| crystal | case | functional | result |
|---|---|---|---|
| monoclinic HfO2 | Si_Hf-W_Hf, charge +1, spin 1/2, about C1 symmetry | r2SCAN on HSE06 geometries | net spin on all the Hf atoms 0.05 electrons; net spin on all the O atoms 0.22 electrons; net spin on all the Si atoms 0.00 electrons; net spin on all the W atoms 0.73 electrons |
| (101) surface of α-cristobalite SiO2 with 4.9 Q³ silanols per nm² | reaction O-AlEt(OH)* + H2O → O-Al(OH)2* + C2H6 (co-reactant's ligand exchange; following O-H* + AlEt3 → O-AlEt2* + C2H6 and then O-AlEt2* + H2O → O-AlEt(OH)* + C2H6; the grafted Al is bonded to one O and one OH of the surface), 1.63 nm² cell | r2SCAN+rVV10 | highest occupied level of the slab (after the step, with any gaseous product gone, relative to vacuum) -7.74 eV; lowest unoccupied level of the slab (after the step, with any gaseous product gone, relative to vacuum) -1.39 eV; change in the cell's outward dipole (after the step, with any gaseous product gone, from the surface before the step) 0.19 e Å |